Mg3AgAu12 (P4/mmm)
functional: r2SCAN meta-GGA
shear modulus: 25.3 GPa
Young's modulus: 71.3 GPa
Poisson ratio: 0.41
density: 15.2 g/cm³
hydrostatic bulk modulus: 130 GPa
universal anisotropy index: 0.43